[r2SCAN+rVV10] Sr2CaF6 (space group I4/mmm), (102) surface: surface energy = 0.63 J/m²
[r2SCAN] Ni2PtSi6 (space group C2/c), (101) surface, no spin: surface energy = 1.10 J/m²